{"compound": "amorphous Ga-Zn oxide (Ga:Zn = 1:1)", "system": "O atom (bonded to 1 Ga and 2 Zn; 3.34 Å from the defect) (the higher in coupling of 2 such) at an O vacancy (charge 0; the missing O was bonded to 1 Ga and 3 Zn; nearest metals Zn at 1.5 Å, Zn at 1.6 Å, Zn at 1.9 Å, Ga at 1.9 Å and Zn at 3.7 Å)", "method": "r2SCAN", "remark": "such values missed their lab check; a learned potential made the glass", "quadrupole coupling C_Q of ¹⁷O [MHz]": 5.41, "field-gradient asymmetry η": 0.29}
{"compound": "amorphous In-Ga oxide (In:Ga = 2:1)", "system": "O atom (bonded to 3 In; 1.84 Å from the defect) at interstitial H (charge +1; as a hydroxyl; nearest metals In at 2.5 Å, In at 2.6 Å, In at 2.7 Å, In at 2.7 Å and Ga at 3.2 Å)", "method": "HSE06 on r²SCAN geometries", "remark": "such values missed their lab check; a learned potential made the glass", "quadrupole coupling C_Q of ¹⁷O [MHz]": 4.54}
{"compound": "amorphous In-Ga-Zn oxide (In:Ga:Zn = 2:3:1)", "system": "O atom (bonded to 1 In and 2 Ga; 3.10 Å from the defect) at an O vacancy (charge 0; the missing O was bonded to 1 In and 2 Ga; nearest metals Ga at 1.5 Å, In at 1.9 Å, Ga at 2.4 Å, Ga at 3.3 Å and Ga at 3.7 Å)", "method": "r2SCAN", "remark": "such values missed their lab check; a learned potential made the glass", "quadrupole coupling C_Q of ¹⁷O [MHz]": 6.62, "field-gradient asymmetry η": 0.83}
{"compound": "a-GaZnO (Ga:Zn = 1:5)", "system": "O atom (bonded to 4 Zn; 3.95 Å from the defect) at an O vacancy holding one H (charge -1; as H on metal; the missing O was bonded to 1 Ga and 3 Zn; nearest metals Ga at 1.6 Å, Zn at 1.7 Å, Zn at 2.1 Å, Zn at 2.2 Å and Zn at 3.0 Å)", "method": "HSE06 on r²SCAN geometries", "remark": "such values missed their lab check; a learned potential made the glass; it may ionize in a larger cell; metals trap two of the electrons, and in HSE06 such forms are almost never as stable as charge +1", "quadrupole coupling C_Q of ¹⁷O [MHz]": 2.52}
{"compound": "amorphous In-Ga oxide (In:Ga = 1:1)", "system": "O atom (bonded to 1 In and 2 Ga; 3.73 Å from the defect) at an O vacancy (charge 0; the missing O was bonded to 1 In and 2 Ga; nearest metals In at 1.5 Å, Ga at 1.8 Å, Ga at 2.5 Å, Ga at 3.0 Å and Ga at 3.6 Å)", "method": "HSE06 on r²SCAN geometries", "remark": "such values missed their lab check; a learned potential made the glass", "quadrupole coupling C_Q of ¹⁷O [MHz]": 4.68}
{"compound": "a-InZnO (In:Zn = 1:2)", "system": "O atom (bonded to 4 In; 3.06 Å from the defect) at interstitial H (charge -1; as a hydroxyl; nearest metals In at 2.5 Å, In at 2.6 Å, In at 2.8 Å, In at 2.9 Å and In at 3.3 Å)", "method": "r2SCAN", "remark": "such values missed their lab check; a learned potential made the glass; metals trap two of the electrons, and in HSE06 such forms are almost never as stable as charge +1; includes a lasting rearrangement of the glass", "quadrupole coupling C_Q of ¹⁷O [MHz]": -2.49, "field-gradient asymmetry η": 0.84}
{"compound": "amorphous InGaZnO_x (In/Ga/Zn molar ratio 3/2/1)", "system": "O atom (bonded to 2 In, 1 Ga and 1 Zn; 2.46 Å from the defect) at an O vacancy with two H 2.1 and 4.1 Å away (charge +2; as one H on metal and a hydroxyl; the missing O was bonded to 1 In and 2 Ga; the metals nearest to the vacant site are Ga at 2.4 Å, In at 2.5 Å, Ga at 2.6 Å, In at 3.2 Å and In at 3.3 Å)", "method": "HSE06 on r²SCAN geometries", "remark": "such values missed their lab check; a learned potential made the glass", "quadrupole coupling C_Q of ¹⁷O [MHz]": -4.08}
{"compound": "a-GaZnO (Ga:Zn = 1:2)", "system": "O atom (bonded to 1 Ga and 3 Zn; 2.62 Å from the defect) at an O vacancy holding one H (charge -1; as H on metal; the missing O was bonded to 1 Ga and 3 Zn; nearest metals Zn at 1.7 Å, Ga at 1.9 Å, Zn at 1.9 Å, Zn at 2.0 Å and Zn at 3.5 Å)", "method": "LAK on r²SCAN geometries", "remark": "such values missed their lab check; a learned potential made the glass; it may ionize in a larger cell; metals trap two of the electrons, and in HSE06 such forms are almost never as stable as charge +1; the sign means little, as η is near 1", "quadrupole coupling C_Q of ¹⁷O [MHz]": 2.26}